DFT results

At the PBEsol on r2SCAN+rVV10 geometries level, a polar Pca2_1 Hf0.5Zr0.5O2(001) slab between the Ti faces of two TiN(111) electrodes shorted together (8 cation planes thick, ordered alloy, rock-salt TiN strained to fit the film, abrupt single-domain model, polarization counted from cubic fluorite, with 1/2 O removed and 1/2 F added for each outermost cation at its top interface, polarized toward the top interface) (remark: not checked against measurements; the reference film became distorted at an interface; includes any change in the interface's reconstruction) shows an energy change from the stoichiometric interface (relative to O2 and F2 at 0 K, uncorrected) of 0.75 eV per O replaced.